When MoTi [Cmmm, no. 65] (-0.5% uniaxial deformation along [010]) is calculated with LDA, the cell volume per atom is 15 A^3/atom.
When C$_{2}$MoTi [P4/mmm, no. 123] is calculated with PBEsol, the cell volume per atom is 10 A^3/atom.